{"compound": "low-density amorphous structure of InGaZnO₄ at 5.53 grams per cubic centimetre", "system": "In atom (with a share of the trapped electrons; neighbours O at 2.14, 2.21, 2.30 and 2.42 Å; nearest metal Zn at 2.61 Å; 4.13 Å from the defect) at an O vacancy holding one H (charge -1; as H on metal; the missing O was bonded to 1 Ga and 2 Zn; nearest metals Ga at 1.6 Å, Zn at 2.4 Å, Zn at 2.8 Å, Zn at 3.3 Å and Ga at 3.3 Å)", "method": "r2SCAN", "remark": "a learned potential made the glass; metals trap two of the electrons, and in HSE06 such forms are almost never as stable as charge +1", "change in atomic-sphere s occupancy Δns (same atom, with the defect minus without)": 0.17}